DFT results

With ωB97M-V/SMD//B3LYP-D4, we obtain for the intermediate in the aqueous cleavage of the Si-Ge bond of SiH2(GeH3)-GeH3 (a cluster model of SiGe) by water (helped by H3PO4) (3 further explicit waters, etchant at 1 mol/L, direct path with no adduct; at this point: with the bond broken and a new group on the center) (remark: a structure keeps a stray imaginary mode) an intrinsic atomic orbital charge on the central Si of 0.86 e, an intrinsic atomic orbital charge on the leaving Ge of -0.39 e and a Si-O Wiberg bond order (new bond) of 0.66. Calculations on the transition state in the aqueous cleavage of the Si-Si bond of SiH(SiH3)2-SiH3 (a cluster model of silicon) by NH3 (3 further explicit waters, etchant at 1 mol/L, direct path with no adduct; at this point: Si-N forms, Si-Si breaks and H transfer) with ωB97M-V/SMD//B3LYP-D4 yield an intrinsic atomic orbital charge on the central Si of 0.54 e, an intrinsic atomic orbital charge on the leaving Si of -0.06 e and a Si-N Wiberg bond order (forming bond) of 0.74.